Crystal  Functional  Remark  Result
decomposition of surface-bound CF₃C(O)O to surface-bound CF₃CO and oxygen adatom on Ir(111)  harmonic transition-state theory on RPBE//rev-vdW-DF2  -  log10 kf(200 °C) in s⁻¹ -3.7; log10 kf(300 °C) in s⁻¹ -0.8; log10 kf(400 °C) in s⁻¹ 1.2; common logarithm of the rate constant of the back reaction in s⁻¹ per site, at 300 °C and unit coverages 4.0
decomposition of surface-bound HCOO to surface-bound HCO and oxygen adatom on Rh(211)  harmonic transition-state theory on RPBE//rev-vdW-DF2  -  log10 kf(200 °C) in s⁻¹ -5.4; log10 kf(300 °C) in s⁻¹ -2.3; log10 kf(400 °C) in s⁻¹ -0.1; common logarithm of the rate constant of the back reaction in s⁻¹ per site, at 300 °C and unit coverages 4.8
dissociation of adsorbed AlH₂I into AlH₂* and I* on Al-terminated Al₃Ta(110)  harmonic transition-state theory on r2SCAN+rVV10//rev-vdW-DF2  the same calculation in rev-vdW-DF2 missed its lab check on barriers  log10 kf(200 °C) in s⁻¹ 6.9; log10 kf(300 °C) in s⁻¹ 8.0; log10 kf(400 °C) in s⁻¹ 8.7; common logarithm of the rate constant of the back reaction in s⁻¹ per site, at 300 °C and unit coverages 11.6; log10 of the reactive sticking probability at 300 °C 0.0
dissociation of adsorbed SiH₂F₂ into SiHF₂* and H* on Si-terminated Mo₃Si(110)  harmonic transition-state theory on rev-vdW-DF2  this method missed its lab check on barriers; no saddle was found on the path  log10 kf(200 °C) in s⁻¹ 9.5; log10 kf(300 °C) in s⁻¹ 10.2; log10 kf(400 °C) in s⁻¹ 10.8; log10 of the reactive sticking probability at 300 °C 0.0